DFT results

Co6BGa2 (P-62m, no. 189), ferromagnetically ordered by GGA-PBEsol => magnetic moment 0.69 μB per atom